Computed values

| formula | system | theory | remark | log₁₀(P_sat/Pa) at 25 °C | log₁₀(P_sat/Pa) at 175 °C | log₁₀(P_sat/Pa) at 225 °C | log₁₀(P_sat/Pa) at 275 °C | subl. temp. (VP = 1 mmHg) [K] |
|---|---|---|---|---|---|---|---|---|
| solid Pd(C10H5F7NO)2 (C10H5F7NO has SMILES [O-]C(=Cc1ccccn1)C(F)(F)C(F)(F)C(F)(F)F) | crystalline molecular solid, P21/c symmetry, primitive-cell Z = 2 | r2SCAN+rVV10//rev-vdW-DF2 | the same calculation in rev-vdW-DF2 missed its lab check on differences between like compounds; melting and decomposition are ignored; a very soft mode may overstate the entropy and pressure | -13.0 | -2.4 | -0.3 | 1.4 | 572 |